First-principles data

N vacancy with added 2 H near the interface of SiO2 on GaN(1-100), 0.5 Å from interface 1 on the GaN side; HSE06 (remark: one site in one model; the defect moves or rebonds away from this site; this method missed its lab check); a_iso (69Ga, atom with the most spin, q = 0): 3964.0 MHz